First-principles data

- rearranged fluorinated (110)-oriented rutile TiO2 surface with terminal and bridging F species, after adsorption of 5.2 × 10¹⁴ HF molecules/cm², lateral cell area of 1.15 nm²: r2SCAN+rVV10 (remark: a rebuilt layer, which a real surface needn't reach; sensitive to the slab's thickness) initial mean Bader charge of surface O later bonded to 1 added H -1.17 e, mean QTAIM (Bader) atomic charge of surface O in the modified surface, 1 added H attached -1.24 e, starting mean length of the surviving O–Ti back bonds at surface O to which 1 added H will be bonded 2.030 Å, post-modification average O–Ti back-bond distance (unbroken bonds) at surface O sites with 1 added H 1.988 Å
- H/In2O3(111) (bixbyite, 20.3 atoms nm⁻² adsorbed on the clean surface), lateral cell area of 1.78 nm²: r2SCAN+rVV10 (remark: a rebuilt layer, which a real surface needn't reach; electrons probably enter the slab's conduction band, so it's sensitive to the cell and method) initial mean Bader charge of surface In later bonded to 1 added H 1.90 e, mean QTAIM (Bader) atomic charge of surface In in the modified surface, 1 added H attached 1.70 e, starting mean length of the surviving In–O back bonds at surface In to which 1 added H will be bonded 2.165 Å, post-modification average In–O back-bond distance (unbroken bonds) at surface In sites with 1 added H 2.211 Å
- fluorinated wurtzite ZnO(0001) surface with an initial bridging F coverage of 5.6 nm⁻² and 3.7 O atoms per nm² each replaced by 2 F atoms, lateral cell area of 1.08 nm²: r2SCAN+rVV10 (remark: the polar slab has an unscreened field) initial mean Bader charge of surface Zn later bonded to 1 added F 1.29 e, mean QTAIM (Bader) atomic charge of surface Zn in the modified surface, 1 added F attached 1.33 e, average bond length d_avg of unbroken back bonds to F and O (pre-modification, surface Zn that bonds to 1 added F) 1.976 Å, mean bond length of the unbroken Zn–F and Zn–O backbonds after surface modification (surface Zn bound to 1 of the added F atoms) 1.968 Å
- Br-substituted, OH-terminated amorphous InGaZnO4 (rearranged, 6.9 OH nm⁻² replaced), lateral cell area of 1.16 nm²: r2SCAN+rVV10 (remark: a rebuilt layer, which a real surface needn't reach; one patch of a glass that a learned potential made) initial mean Bader charge of surface Ga later bonded to 1 added Br 1.95 e, mean QTAIM (Bader) atomic charge of surface Ga in the modified surface, 1 added Br attached 1.84 e, starting mean length of the surviving Ga–O back bonds at surface Ga to which 1 added Br will be bonded 1.869 Å, post-modification average Ga–O back-bond distance (unbroken bonds) at surface Ga sites with 1 added Br 1.865 Å